Computed values

With r2SCAN+rVV10, we obtain for the reaction Hf(MeCp)2Me(OMe) → C14H19HfO* + H* (by C-H scission; Hf(MeCp)2Me(OMe) = methoxo(methyl)bis(methylcyclopentadienyl)hafnium) at a full inhibitor layer of 3-hexyne (bound by hexyne → C6H9* + ½ H2; 3.4 per nm²) on bare W(110) (1.48 nm² cell) a Bader charge of the reacting W atom at the transition state of 0.11 e, a Bader charge of the reacting C atom at the transition state of 0.66 e and a Bader charge of the reacting H atom at the transition state of -0.35 e.